DFT results

Mn11 Sn8(0 0 1) surface (Pnma, orthorhombic) / RPBE (remark: on (001), next to Mn) / DFT-RPBE N2 dissociation barrier starting from the gas-phase molecule: 1.45 eV / RPBE energy barrier for N2 dissociation from the molecularly adsorbed state: 1.71 eV / RPBE energy of the N2 dissociation transition state relative to the gas-phase molecule and clean surface: 1.451 eV
GdGaO3 (Pnma), interstitial S / r²SCAN (remark: with the framework broken) / single-atom sulfur binding energy in the host: -5.04 eV
Ga6 O14 Sr5 (P21/c, monoclinic), Ca in an interstitial position / r²SCAN, against HSE06's band edges / donor ionization energy ΔED from the conduction band edge: 0.63 eV / depth of the deepest CTL from the closest band edge: 0.63 eV
N2 Na1 Ta1 (P2/c, monoclinic) / r²SCAN / magnetic moment: 0.00 μB/atom
Sr2Ag3In (Cm) / r²SCAN / average energy of a set of vacancies: 1.02 eV
Cu2 Ga3 Sr1 (P6/mmm, hexagonal) / r²SCAN / formation energy per atom: -0.33 eV atom⁻¹
Ge1 Ru1 Sm1(0 0 1) surface (P4/nmm, tetragonal) / RPA, on RPBE's structures / H adsorption energy (RPA): 0.10 eV
Ba1 Ga4 O7 (C2/c, monoclinic) / r²SCAN / cell volume per atom: 15.0 Å³ per atom
Co4 Fe3 Mn1 (Im-3m, cubic) / r²SCAN / shear elastic modulus: 126 GPa / modulus of elasticity: 314 GPa
ZrSn2O6 (P-31m), neutral O vacancy, O-rich / r²SCAN / energy of formation: 4.46 eV
Ge1 Pb2 S4 (P21/c, monoclinic) / an optimally tuned hybrid (PBE-based) / tuned short-range Fock exchange fraction α: 25.0 % / spread of the Wannier function used for tuning: 2.87 Å²
Rb1 S3 Sb1 (P21, monoclinic) / the study of doping limits (r²SCAN+rVV10, against HSE06's band edges) / n-type Fermi-level limit below EC: 0.68 eV / p-type pinning energy relative to the VBM: 0.56 eV / lower of the n-type and p-type doping limits: 0.56 eV